Simulation summary

freestanding ZrO2 membrane with (001) faces and 6 cation layers, derived from the polar oIII polymorph (Pca2_1), polar axis c, with 4 H2O taken up on each face and 1 × (H⁺ taken off on the positive face and H⁺ added on the negative face) per 27 Å² cell by r²SCAN+rVV10 (remark: not checked against measurements) → γ_surf (mean of both faces, relative to the crystal and free H2O at 0 K) -1.1 J/m², relative energy ΔE taking the bulk m-phase (P21/c) and isolated H2O at 0 K as zero -258.9 meV per cation, bulk energy of the parent phase with respect to monoclinic P21/c bulk 34.8 meV per cation
freestanding HfO2 membrane with (010) faces and 6 cation layers, derived from the polar oIII polymorph (Pca2_1), polar axis c, in-plane lattice relaxed, with areas as cut, bare by one-shot HSE06 on r²SCAN+rVV10 orbitals and geometries (remark: not checked against measurements) → γ_surf (mean of both faces) 1.9 J/m², energy with respect to the bulk monoclinic (P21/c) phase 595.7 meV per cation, bulk energy of the parent phase with respect to monoclinic P21/c bulk 71.9 meV per cation